Simulation summary

We ran HSE06 hybrid DFT on a neutral H interstitial in La2Pd3AlSi4 (space group P-4m2) (40-atom cell) and found that its electronic DOS in a window of about ±0.4 eV centered on the Fermi energy is 0.258 states/eV per atom. We ran r2SCAN meta-GGA on the neutral Se vacancy in a sheet of Se2 Ta5 (28-atom cell) and found that its electronic DOS in a window of about ±0.4 eV centered on the Fermi energy is 0.585 states/eV per atom. We ran rev-vdW-DF2 on Se8 Sn2 Ta1 Ti1 (space group #10) and found that its electronic DOS in a window of about ±0.4 eV centered on the Fermi energy is 0.388 states/eV per atom. We ran r2SCAN meta-GGA on La3Ag4Sn2Ge2 (space group C2/m) and found that its electronic DOS in a window of about ±0.4 eV centered on the Fermi energy is 0.274 states/eV per atom.